Task: estimate the DFT (LDA) result for monoclinic SnGeSi2O8 (space group #5).
Answer: electron effective mass 0.54 mₑ

Q: What does AM05 give for rhombohedral Ru-Co-Ni compound RuCo2Ni2 (space group #166)?
A: The DOS within ~0.4 eV of EF is 1.371 states/eV per atom, the spin polarization ratio near the Fermi energy is -35.21 % and the maximum spin magnetic moment on a single atom is 1.660 Bohr magnetons.

Q: What does DFT (PBE) give for In10Al2AsPSb10 (space group P1)?
A: The cell volume per atom is 34.1 Å³/atom.

Q: What does DFT (PBE) give for a (010) film of NbV (about 14 Å thick ({110} on the underlying cubic axes))?
A: The unit-cell edge length a is 3.211 Å, the lattice parameter b is 4.265 Å, the nearest-neighbor distance averaged over all atoms is 2.654 Å and the thickness between the outermost atoms is 11.62 Å.

Q: What does DFT (PBE) give for tetragonal Na-Pd compound NaPd3 (space group #139) (remark: doubtful)?
A: The DOS within ~0.4 eV of EF is 0.902 states/eV per atom.

Q: What does WC give for trigonal Al2PSb (space group #156)?
A: The calculated minimum direct band gap is 0.277 eV.

Q: What does DFT (PBE) give for the (100) surface of Zr4CAs4 (space group I4/mmm) (4.6 Å film)?
A: The calculated band gap Eg is 0.55 eV.

Task: estimate the DFT (PBEsol) result for the (110) surface plane of tetragonal vanadium tantalum carbide (VTaC2) (space group #123) (4.4 Å thick film) (remark: doubtful: it includes the strain energy of another functional's geometry).
Answer: surface energy γ 1.86 J m⁻²

Q: What does HSE06@PBE give for the (11-20) surface plane of CuPt-ordered AlGaAs2 (4.0 Å thick film)?
A: The VBM depth below vacuum is 5.86 eV.

In experiments on SiO2 (phase not stated), the mean surface energy is 0.287 J/m².
Q: What does non-SCC DFTB (tight binding) give for the (100) surface plane of low cristobalite (silica) (10.2 Å thick film)?
A: The surface energy γ is 1.10 J m⁻².

Task: estimate the DFT (PBE) result for luzonite-type Ga3InN4.
Answer: formation enthalpy -0.25 eV/atom

Q: What does DFT (PBE) give for PtSTe (space group P3m1)?
A: The DOS within ~0.2 eV of EF is 0.262 states/eV per atom and the mean Fermi velocity ⟨vF⟩ is 4.409 10⁵ m/s.

Task: estimate the revPBE result for a (001)-oriented film of lead (thickness of about 7 Å, with substitution of the outermost Pb by Sb).
Answer: DOS within ~0.2 eV of EF 0.711 states/eV per atom

Q: What does SevenNet-0+D3(BJ) (machine-learned potential) give for monoclinic Al2In2ScYN6 (space group #6)?
A: The alloy formation enthalpy from the P3m1 parent compounds ScInAlN3 and YInAlN3 is 8.995 meV per atom.

Task: estimate the SCAN result for the (10-10) surface plane of trigonal potassium thallium chloride (KTlCl2) (space group #164) (15.0 Å thick film) (remark: doubtful: it includes the strain energy of another functional's geometry).
Answer: surface energy γ 0.18 J m⁻²

Task: estimate the DFT (PBE) result for the (110) surface of NiCoAl (space group F-43m) (9.7 Å film).
Answer: net magnetic moment μ 0.42 μ_B/atom

Q: What does DFT (PBE) give for a neutral vacancy on the tellurium sublattice in rhombohedral AgBiSeTe (space group #160) (vs. pure elements, 28 atoms/cell)?
A: The formation enthalpy is 1.16 eV.

Q: What does DFT (LDA) give for the (010) surface plane of sinoite (disilicon dinitride oxide) (11.1 Å thick film)?
A: The VBM depth below vacuum is 6.66 eV.

Q: What does DFT (PBEsol) give for an isolated sheet of lithium tantalum sulfide (LiTa2S4) (remark: doubtful)?
A: The vacuum work function is 5.84 eV.

Q: What does DFT (PBE) give for a neutral germanium interstitial in rhombohedral GeSi7 (space group #146) (32-atom supercell, Si-rich conditions)?
A: The formation enthalpy is 1.45 eV.

Q: What does DFT (PBE) give for the (11-20) surface plane of WC-type niobium nitride (5.9 Å thick film)?
A: The DOS within ~0.2 eV of EF is 0.597 states/eV per atom.

Task: estimate the PBE+D3(BJ) result for an isolated sheet of monoclinic BiSbS3 (space group #8) (1L nanosheet).
Answer: nearest-neighbor distance averaged over all atoms 2.563 Å, thickness between the outermost atoms 6.632 Å, unit-cell edge length a 3.829 Å and lattice parameter b 14.19 Å

As measured, CdSe (P63mc) has an ionisation energy of 6.65 eV.
Q: What does DFT (LDA) give for the (11-20) surface of wurtzite CdSe (space group P63mc) (6.4 Å film)?
A: The VBM depth below vacuum is 6.04 eV.

Q: What does SCAN give for the (110) surface plane of tetragonal hafnium zirconium carbide (HfZrC2) (space group #123) (9.4 Å thick film)?
A: The DOS within ~0.2 eV of EF is 0.133 states/eV per atom.

Q: What does DFT (r2SCAN) give for aluminum substituting for tin (site 2 of 2) in monoclinic copper cadmium tin oxide (Cu2Cd3Sn3O8) (space group #5) (substituted fraction x = 1/6)?
A: The ΔE_sub is -2.37 eV.

Q: What does optB88-vdW give for trigonal Ti3WSe5S3 (space group #156)?
A: The DOS within ~0.4 eV of EF is 0.353 states/eV per atom.

Q: What does HSE06@PBE give for the (001) surface plane of scheelite-type lead molybdate (12.3 Å thick film)?
A: The electron affinity (EA) is 3.91 eV.

Experimentally, ZnS (cubic, F-43m) has an electron affinity of 3.9 eV (298 K).
Q: What does HSE06@PBE give for the (10-10) surface of wurtzite ZnS (space group P63mc) (6.6 Å film)?
A: The electron affinity (EA) is 3.20 eV.

Task: estimate the DFT (PBEsol) result for silicon substituting for aluminum in CuPt-ordered AlInP2 (substituted fraction x = 1/7) (remark: doubtful).
Answer: net spin magnetic moment per cell 0.395 Bohr magnetons and maximum spin magnetic moment on a single atom 0.021 Bohr magnetons

Q: What does DFT (LDA) give for a neutral ruthenium-on-phosphorus antisite defect in cubic europium ruthenium phosphide (EuRu4P12) (space group #204) (34-atom supercell)?
A: The net spin magnetic moment per cell is 12.49 Bohr magnetons and the maximum spin magnetic moment on a single atom is 6.577 Bohr magnetons.

Task: estimate the DFT (PBEsol) result for Sc2GaN3 (space group I4/mmm).
Answer: unit-cell edge length a 3.126 Å, c lattice constant 13.15 Å, mass per unit volume 5.210 g/cm³, nearest-neighbor distance averaged over all atoms 2.153 Å and shortest interatomic distance 2.148 Å

Task: estimate the DFT (PBEsol) result for the (001) surface plane of monoclinic lithium silver fluoride (LiAgF4) (space group #14) (4.0 Å thick film).
Answer: calculated band gap Eg 1.69 eV